crystal; space group; theory; result
AgBi₂TeS₃; R3̄m, #166; r2SCAN+rVV10; formation energy -0.23 eV/atom
Hg₂Zn₂O₂(SO₄)₂·H₂O; Pbcm, #57; HSE06; "calculated smallest valence-to-conduction band separation at the same k-point 4.11 eV; calculated band-gap energy (incl. SOC) 3.92 eV; calculated minimum direct band gap with spin-orbit coupling 4.08 eV"
Ni₂Pt₆Ga; C2/m, #12; r²SCAN; bulk modulus B 226 GPa
Ca6As3O; Cmc21; r2SCAN+rVV10; "magnetic polarization J 0.030 T; spin polarization ratio at the Fermi level 28 %"
Cr₂CoRh; Pmmm, #47; r²SCAN; magnetic moment 0.00 μB per atom
C₁₀H₁₈N₄O₂; P2₁2₁2, #18; r2SCAN+rVV10; formation energy -0.22 eV/atom
TaFeIrGa; F4̄3m, #216; r²SCAN; "Fe–Ga nearest-neighbor distance 2.65 angstrom; Ta–Fe nearest-neighbor distance 2.65 angstrom; Ta–Ir nearest-neighbor distance 2.65 angstrom"
BaAlSbS₄; P2₁/m, #11; HSE06; "calculated smallest valence-to-conduction band separation at the same k-point 3.10 eV; calculated band-gap energy (incl. SOC) 3.03 eV; calculated minimum direct band gap with spin-orbit coupling 3.05 eV"